Calculated properties

1. NbPt3 [Pmmn], (100) surface, 6.8 Å film: MS-B86bl calculated bandgap energy 0.00 eV